First-principles data

- BaMgAs2O7 [#14], gap: G0W0: the Bethe-Salpeter equation (on r2SCAN's bands, from G0W0's gap) calculated first bright exciton energy (based on the G0W0 gap) 6.04 eV